crystal & space group & method & theoretical bandgap energy [eV] \\
\hline
Ca6Ge2Se3S5 & R3m & HSE06 & 1.44 \\